Computed values

Calculations on the first transition state in the aqueous oxidation of the Si-Si bond of SiH2-Si on an edge of a ten-atom cage cut from silicon and capped with H, as on a (100) face (a cluster model of silicon) by HO2⁻ (3 further explicit waters, etchant at 1 mol/L, multistep oxidation; at this point: Si-O forms) with ωB97M-V/SMD//B3LYP-D4 yield a Si(central)–Si(leaving) Wiberg index of 0.91, an IAO net charge q(Si) of the central atom of 0.34 e, an IAO charge on the leaving Si of -0.02 e and a Si-O Wiberg bond order (forming bond) of 0.12.
With ωB97M-V/SMD//B3LYP-D4, we obtain for the second transition state in the aqueous oxidation of the Si-Si bond of SiF-Si across the dimer of a nine-atom cage cut from Si(100) and capped with H (a cluster model of silicon) by HO2⁻ (3 further explicit waters, etchant at 1 mol/L, multistep oxidation; at this point: Si-Si breaks) a Si(central)–Si(leaving) Wiberg index of 0.22, an IAO net charge q(Si) of the central atom of 1.04 e and an IAO charge on the leaving Si of -0.39 e.
With ωB97M-V/SMD//B3LYP-D4, we obtain for the first intermediate in the aqueous cleavage of the Si-Si bond of SiH(OSiH3)(SiH3)-SiH3 (a cluster model of silicon's native oxide) by water (3 further explicit waters, in pure water, associative path; at this point: adduct) a Si(central)–Si(leaving) Wiberg index of 0.94, an IAO net charge q(Si) of the central atom of 0.76 e and an IAO charge on the leaving Si of 0.33 e.
With ωB97M-V/SMD//B3LYP-D4, we obtain for the first transition state in the aqueous cleavage of the Si-Si bond of SiH2F-SiH3 (a cluster model of silicon) by HF (3 further explicit waters, etchant at 1 mol/L, associative path; at this point: Si-F forms) a Si(central)–Si(leaving) Wiberg index of 0.98, an IAO net charge q(Si) of the central atom of 0.91 e, an IAO charge on the leaving Si of 0.36 e and a Si-F Wiberg bond order (forming bond) of 0.13.
Calculations on the first intermediate in the aqueous cleavage of the Si-Si bond of Si(SiH3)(OH)F-SiH3 (a cluster model of silicon) by OH⁻ (3 further explicit waters, etchant at 1 mol/L, associative path; at this point: adduct) with ωB97M-V/SMD//B3LYP-D4 yield a Si(central)–Si(leaving) Wiberg index of 0.90, an IAO net charge q(Si) of the central atom of 1.15 e and an IAO charge on the leaving Si of 0.29 e.
With ωB97M-V/SMD//B3LYP-D4, we obtain for the first transition state in the aqueous cleavage of the Si-Si bond of Si(NH2)3-SiH3 (a cluster model of silicon-rich nitride) by HF (3 further explicit waters, etchant at 1 mol/L, associative path; at this point: Si-O forms) a Si(central)–Si(leaving) Wiberg index of 0.92, an IAO net charge q(Si) of the central atom of 1.36 e, an IAO charge on the leaving Si of 0.34 e and a Si-O Wiberg bond order (forming bond) of 0.14.
Calculations on the first intermediate in the aqueous cleavage of the Si-Si bond of Si(OH)F2-SiH3 (a cluster model of silicon) by HF (3 further explicit waters, etchant at 1 mol/L, associative path; at this point: adduct) with ωB97M-V/SMD//B3LYP-D4 yield a Si(central)–Si(leaving) Wiberg index of 0.90, an IAO net charge q(Si) of the central atom of 1.63 e and an IAO charge on the leaving Si of 0.30 e.
With ωB97M-V/SMD//B3LYP-D4, we obtain for the first transition state in the aqueous cleavage of the Si-Si bond of Si(SiH3)(OH)2-SiH3 (a cluster model of silicon) by water (helped by ethylenediamine) (3 further explicit waters, etchant at 1 mol/L, associative path; at this point: Si-O forms and 2 H transfers) a Si(central)–Si(leaving) Wiberg index of 0.91, an IAO net charge q(Si) of the central atom of 1.09 e, an IAO charge on the leaving Si of 0.32 e and a Si-O Wiberg bond order (forming bond) of 0.18.
Calculations on the first intermediate in the aqueous cleavage of the Si-Si bond of Si(SiH3)2(OH)-SiH3 (a cluster model of silicon) by H2F3⁻ (3 further explicit waters, etchant at 1 mol/L, associative path; at this point: adduct) with ωB97M-V/SMD//B3LYP-D4 yield a Si(central)–Si(leaving) Wiberg index of 0.95, an IAO net charge q(Si) of the central atom of 0.58 e, an IAO charge on the leaving Si of 0.36 e and a bond order (Wiberg) of the new Si–F linkage of 0.36.
With ωB97M-V/SMD//B3LYP-D4, we obtain for the second transition state in the aqueous cleavage of the Si-Si bond of Si(SiH3)(OH)F-SiH3 (a cluster model of silicon) by OH⁻ (3 further explicit waters, etchant at 1 mol/L, associative path; at this point: Si-Si breaks) a Si(central)–Si(leaving) Wiberg index of 0.24, an IAO net charge q(Si) of the central atom of 1.50 e and an IAO charge on the leaving Si of -0.23 e.
With ωB97M-V/SMD//B3LYP-D4, we obtain for aqueous SiH2-SiH2 in the ring SiH2(SiH2)4 (prior to attack on the bond marked by the dash) a Si(central)–Si(leaving) Wiberg index of 1, an IAO net charge q(Si) of the central atom of 0.21 e, an IAO charge on the leaving Si of 0.22 e, a highest occupied molecular orbital (HOMO) energy of -9.359 eV and an orbital energy of the possibly diffuse LUMO of 0.738 eV.
With ωB97M-V/SMD//B3LYP-D4, we obtain for the first transition state in the aqueous cleavage of the Si-Si bond of SiH3-SiH3 (a cluster model of silicon) by water (helped by NH3) (3 further explicit waters, etchant at 1 mol/L, associative path; at this point: Si-O forms and H transfer) a Si(central)–Si(leaving) Wiberg index of 0.99, an IAO net charge q(Si) of the central atom of 0.46 e, an IAO charge on the leaving Si of 0.36 e and a Si-O Wiberg bond order (forming bond) of 0.21.
Calculations on the intermediate in the aqueous oxidation of the Si-Si bond of SiH(OSiH3)2-SiH3 (a cluster model of silicon's native oxide) by peracetic acid (3 further explicit waters, etchant at 1 mol/L, multistep oxidation; at this point: adduct) with ωB97M-V/SMD//B3LYP-D4 yield a Si(central)–Si(leaving) Wiberg index of 0.88, an IAO net charge q(Si) of the central atom of 1.21 e and an IAO charge on the leaving Si of 0.30 e.